Task: estimate the RPBE//r2SCAN+rVV10 result for the reaction Ge-O-H* + GaMe3 → Ge-O-GaMe2* + CH4 (next cycle's ligand exchange; following O-H* + GeCl4 → O-GeCl3* + HCl and then O-GeCl3* + H2O → O-GeCl2(OH)* + HCl and then O-GeCl2(OH)* + H2O → O-GeCl(OH)2* + HCl and then O-GeCl(OH)2* + H2O → O-Ge(OH)3* + HCl; the grafted Ge is bonded to one O of the surface) on (101) surface of α-cristobalite SiO$_2$ with 4.9 Q³ silanols per nm² (1.63 nm² supercell) (remark: r2SCAN+rVV10 missed its lab check on barriers).
Answer: E$_a$ (from the adsorbed state) 0.64 eV, transition-state energy relative to the separated reactants 0.84 eV, reverse barrier from the adsorbed products 1.48 eV and overall kinetic barrier (largest E$_{later}$ − E$_{earlier}$ over all pairs of states, counting desorption) 0.84 eV